Calculations on an O atom (bonded to 3 Ga; 3.01 Å from the defect) at an O vacancy (charge 0; the missing O was bonded to 1 In, 2 Ga and 1 Zn; nearest metals In at 1.2 Å, Ga at 1.7 Å, Ga at 2.3 Å, Zn at 2.6 Å and In at 3.6 Å) in amorphous InGaZnO4 (cooled at 270 K/ps) with DFT (r2SCAN) (remark: such values missed their lab check; a learned potential made the glass) yield a quadrupole coupling C_Q of ¹⁷O of 5.64 MHz and a field-gradient asymmetry η of 0.28.